In5PSb4 (space group No. 160), (0001) in-plane biaxial strain of +3%
functional: r2SCAN meta-GGA
lowest optical phonon at the zone centre (negative if imaginary): 27.35 cm⁻¹

LiLuNiSn (space group F-43m), -2% biaxial strain in the (001) plane
functional: r2SCAN meta-GGA
lowest optical phonon at the zone centre (negative if imaginary): 142.1 cm⁻¹

MoBr6 (space group No. 162)
functional: rVV10
lowest optical phonon at the zone centre (negative if imaginary): 46.28 cm⁻¹

Bi2IrLiO6 (space group No. 146), (11-20) in-plane biaxial strain of -3.6%
functional: DFT (PBEsol)
lowest optical phonon at the zone centre (negative if imaginary): 91.18 cm⁻¹

Mn3Pb (space group Cmcm)
functional: SevenNet-0 (machine-learned potential)
lowest optical phonon at the zone centre (negative if imaginary): 61.69 cm⁻¹

O1-NiO2 (space group P-3m1), +1.5% shear strain between [11-20] and [0001]
functional: r2SCAN+D3(BJ)
lowest optical phonon at the zone centre (negative if imaginary): 532.2 cm⁻¹

AlNaNH (space group No. 186)
functional: CAM-B3LYP
lowest optical phonon at the zone centre (negative if imaginary): 106.9 cm⁻¹

NbOCl2Br (space group No. 12)
functional: HSE06+D3(BJ)
lowest optical phonon at the zone centre (negative if imaginary): -164.0 cm⁻¹

Pt2ScYMg (space group No. 119), (001)-plane biaxial strain: +1.5%, cell clamped out of plane
functional: r2SCAN meta-GGA
lowest optical phonon at the zone centre (negative if imaginary): 49.61 cm⁻¹

ZrWV4 (space group F-43m)
functional: DFT (PBEsol)
lowest optical phonon at the zone centre (negative if imaginary): 148.5 cm⁻¹

MoNb3S8 (space group No. 160), (0001)-plane biaxial strain: +3%, cell clamped out of plane
functional: r2SCAN+D3(BJ)
lowest optical phonon at the zone centre (negative if imaginary): 41.41 cm⁻¹

AlIn4CuSe8 (space group No. 111)
functional: DFT (PBEsol)
lowest optical phonon at the zone centre (negative if imaginary): 40.45 cm⁻¹

Ru9MoTi2 (space group No. 164)
functional: HSE06 hybrid DFT
lowest optical phonon at the zone centre (negative if imaginary): 80.12 cm⁻¹

Al5P3BiSb (space group No. 160), [1-100], [0001] shear strain component = +1.8%
functional: PET-MAD-S 1.6 (machine-learned potential)
lowest optical phonon at the zone centre (negative if imaginary): 34.85 cm⁻¹

V2NbZrN4 (space group No. 25)
functional: PET-OMat-S (machine-learned potential)
lowest optical phonon at the zone centre (negative if imaginary): 180.6 cm⁻¹

Al5N2P3 (space group Imm2), on the lattice of Al5N2As3
functional: r2SCAN meta-GGA
lowest optical phonon at the zone centre (negative if imaginary): 134.7 cm⁻¹

Li2HfP2 (space group P-3m1)
functional: HSE06 hybrid DFT
lowest optical phonon at the zone centre (negative if imaginary): 148.2 cm⁻¹

ZnCdMg2O4 (space group No. 111)
functional: r2SCAN+D3(BJ)-ATM
lowest optical phonon at the zone centre (negative if imaginary): 110.0 cm⁻¹
mean electronic relative permittivity: 3.678
long-wavelength refractive index (mean over directions): 1.918

Ge2BiSbSe5 (space group Cm)
functional: DFT (PBEsol)
lowest optical phonon at the zone centre (negative if imaginary): -37.22 cm⁻¹

CuAu-ordered CuInS2 (space group P-4m2), +1% biaxial strain in the (001) plane, other dimensions held
functional: PET-MAD-S 1.6+D3(BJ) (machine-learned potential)
lowest optical phonon at the zone centre (negative if imaginary): 65.02 cm⁻¹

Cs3SO4Br (space group No. 215)
functional: DFT-LDA
lowest optical phonon at the zone centre (negative if imaginary): -43.91 cm⁻¹

NiPtCoSi3 (space group No. 160)
functional: DFT (PBEsol)
lowest optical phonon at the zone centre (negative if imaginary): 99.21 cm⁻¹

HgCd5S4Te2 (space group No. 156)
functional: PET-OMat-S (machine-learned potential)
lowest optical phonon at the zone centre (negative if imaginary): 19.81 cm⁻¹

Ni10PtFe (space group No. 12), -2.4% [010] uniaxial strain
functional: r2SCAN meta-GGA
lowest optical phonon at the zone centre (negative if imaginary): 105.3 cm⁻¹